{"formula": "NiAs-type TiS", "case": "-2.4% isotropic strain within the (10-10) plane", "xc": "DFT-LDA", "remark": "without LO-TO splitting", "highest-frequency Γ mode without LO–TO splitting [cm⁻¹]": 397}
{"formula": "Sn2GeSi5", "sg": "P3m1", "case": "(0001) biaxial strain, ε∥ = +1.6%, ε⊥ = 0", "xc": "HISS+SOC", "remark": "doubtful", "theoretical minimum vertical band gap [eV]": 0.287}
{"formula": "Na2CaZnF6", "sg": "Fm-3m", "xc": "BEEF-vdW", "volume [Å3/atom]": 15.5}
{"formula": "Sr4CoCuAg2N2", "sg": "I4/mmm", "xc": "vdW-DF-cx", "theoretical energy band gap [eV]": 0.00}